DD-PBE0 on HSE06 geometries predicts that F on O's site next to La on Zr's site in ZrSiO4 [I41/amd] (charge +1, spin 1/2, about C1 symmetry, nucleus: Si with 4 O at 1.60 to 1.65 Å, 1.65 Å from the atom with the most spin) (remark: the defect's images may have set the spin's place; the isotropic part lacks core polarization) has an isotropic ²⁹Si hyperfine coupling a of 24.5 MHz and an axial ²⁹Si hyperfine coupling b (A∥ = a + 2b) of -0.95 MHz.